Computed values

gaseous In(OtBu) / ωB97M-V//PBE0-D3(BJ) / multiplicity (2S + 1) of the ground state: 1
gaseous Co(OMe), name: methoxocobalt / ωB97M-V//ωB97X-D3(BJ) (remark: a ground state's spin is unsure; spin-contaminated) / multiplicity of the most stable spin state: 3
gaseous Fe(CO)4(N2) / ωB97M-V//PBE0-D3(BJ) / multiplicity (2S + 1) of the ground state: 1
gaseous ReBr3⁺, cation of: rhenium tribromide / ωB97M-V//ωB97X-D3(BJ) / multiplicity of the most stable spin state: 4
gaseous Ti(OH)3⁻, anion of: trihydroxotitanium / ωB97M-V//ωB97X-D3(BJ) / multiplicity of the most stable spin state: 1
gaseous CuBr2⁺, cation of: copper dibromide / ωB97M-V//ωB97X-D3(BJ) (remark: a ground state's spin is unsure) / multiplicity of the most stable spin state: 3
gaseous InMe2(NMe3)⁻, anion of: dimethyl(trimethylamine)indium / ωB97M-V//ωB97X-D3(BJ) / multiplicity of the most stable spin state: 1
gaseous Y(SH)2⁺, cation of: bis(sulfanyl)yttrium / ωB97M-V//ωB97X-D3(BJ) / multiplicity of the most stable spin state: 1
gaseous SiCl(OMe), name: chloro(methoxo)silicon / ωB97M-V//ωB97X-D3(BJ) / multiplicity of the most stable spin state: 1
gaseous PdMe2(PMe3)2 / ωB97M-V//PBE0-D3(BJ) / multiplicity (2S + 1) of the ground state: 1
gaseous WF, name: tungsten monofluoride / ωB97M-V//ωB97X-D3(BJ) / multiplicity of the most stable spin state: 6
gaseous WH2⁺, rearranged, cation of: tungsten dihydride / ωB97M-V//ωB97X-D3(BJ) / multiplicity of the most stable spin state: 6